Within r2SCAN meta-GGA, Pt2BaP3 (P21/c) (T = 600 K) is found to have a 50% thermal conductivity accumulation frequency at 100 nm grain size of 72 cm-1 and a 90% thermal conductivity accumulation frequency at 100 nm grain size of 190 cm-1.

lithium orthoniobate (P2/c) (T = 300 K) was studied in r2SCAN meta-GGA, where its 50% thermal conductivity accumulation frequency at 100 nm grain size equals 83 cm-1 and its 90% thermal conductivity accumulation frequency at 100 nm grain size equals 395 cm-1.

Al2CaBa2P4 (C2/m) (T = 300 K) was studied in r2SCAN+rVV10, where its 50% thermal conductivity accumulation frequency at 100 nm grain size equals 73 cm-1 and its 90% thermal conductivity accumulation frequency at 100 nm grain size equals 220 cm-1.

Within r2SCAN meta-GGA, MgBa4Si2N6 (Fddd) (T = 600 K) is found to have a 50% thermal conductivity accumulation frequency at 100 nm grain size of 161 cm-1 and a 90% thermal conductivity accumulation frequency at 100 nm grain size of 371 cm-1.

Within r2SCAN+rVV10, Al2BaSe4 (Cccm) (T = 600 K) is found to have a 50% thermal conductivity accumulation frequency at 100 nm grain size of 51 cm-1 and a 90% thermal conductivity accumulation frequency at 100 nm grain size of 170 cm-1.

Within r2SCAN meta-GGA, CrMgN2 (P63/mmc) (T = 600 K) is found to have a 50% thermal conductivity accumulation frequency at 100 nm grain size of 235 cm-1 and a 90% thermal conductivity accumulation frequency at 100 nm grain size of 430 cm-1.

Within r2SCAN+rVV10, CrTeSe4 (C2/m) (T = 300 K) is found to have a 50% thermal conductivity accumulation frequency at 100 nm grain size of 61 cm-1 and a 90% thermal conductivity accumulation frequency at 100 nm grain size of 119 cm-1.

defect stannite zinc gallium selenide (T = 600 K) was studied in r2SCAN meta-GGA, where its 50% thermal conductivity accumulation frequency at 100 nm grain size equals 52 cm-1 and its 90% thermal conductivity accumulation frequency at 100 nm grain size equals 97 cm-1.

PtSe (P42/mmc) (T = 600 K) was studied in r2SCAN meta-GGA, where its 50% thermal conductivity accumulation frequency at 100 nm grain size equals 60 cm-1 and its 90% thermal conductivity accumulation frequency at 100 nm grain size equals 123 cm-1.

Within r2SCAN+U, iron oxyfluoride (Pmn21) (T = 600 K) is found to have a 50% thermal conductivity accumulation frequency at 100 nm grain size of 124 cm-1 and a 90% thermal conductivity accumulation frequency at 100 nm grain size of 378 cm-1.

Within r2SCAN meta-GGA, LiUO5B (P21/c) (T = 600 K) is found to have a 50% thermal conductivity accumulation frequency at 100 nm grain size of 50 cm-1 and a 90% thermal conductivity accumulation frequency at 100 nm grain size of 251 cm-1.

Within r2SCAN meta-GGA, Cu2Nd4O7 (C2/m) (T = 300 K) is found to have a 50% thermal conductivity accumulation frequency at 100 nm grain size of 106 cm-1 and a 90% thermal conductivity accumulation frequency at 100 nm grain size of 426 cm-1.

Within r2SCAN meta-GGA, beta-ZnPrPO (T = 300 K) is found to have a 50% thermal conductivity accumulation frequency at 100 nm grain size of 80 cm-1 and a 90% thermal conductivity accumulation frequency at 100 nm grain size of 142 cm-1.

CuCrHfS4 (Imma) (at 600 K) was studied in r2SCAN meta-GGA, where its 50% thermal conductivity accumulation frequency at 100 nm grain size equals 50 cm-1 and its 90% thermal conductivity accumulation frequency at 100 nm grain size equals 181 cm-1.

RuAlBa2O6 (Fm-3m) (T = 300 K) was studied in r2SCAN meta-GGA, where its 50% thermal conductivity accumulation frequency at 100 nm grain size equals 98 cm-1 and its 90% thermal conductivity accumulation frequency at 100 nm grain size equals 323 cm-1.

NiMg6CaO8 (P4/mmm) (T = 300 K) was studied in r2SCAN+U, where its 50% thermal conductivity accumulation frequency at 100 nm grain size equals 150 cm-1 and its 90% thermal conductivity accumulation frequency at 100 nm grain size equals 354 cm-1.